Calculated properties

formula; symmetry; functional; mass density [g/cm^3]; mean nearest-neighbour distance [angstrom]; a-axis lattice constant [angstrom]; c [angstrom]; mean nearest-neighbour (NN) distance of titanium for a coordination number of 12 [angstrom]; mean nearest-neighbour (NN) distance of vanadium for a coordination number of 12 [angstrom]
trigonal TiV2Rh9; P-3m1, trigonal; r²SCAN; 10.95; 2.662; 5.358; 6.563; 2.691; 2.673